DFT results

## ordered Al0.75Ga0.25P in P-43m, no. 215
PBE results
remark: doubtful: it includes the strain energy of another functional's geometry
energy of mixing from GaP and AlP in the F-43m structure: 1.986 meV/atom

## ordered Al0.25Ga0.75P in P-43m, no. 215
GFN1-xTB (tight binding) results
energy of mixing from GaP and AlP in the F-43m structure: -34.49 meV/atom

## ordered Al0.5Ga0.5P in P-4m2, no. 115
PBE results
energy of mixing from GaP and AlP in the F-43m structure: 3.263 meV/atom